First-principles data

Calculations on hexagonal Cs2WO3 (space group #190) with r2SCAN meta-GGA yield an electron band mass of 1.92 m_e.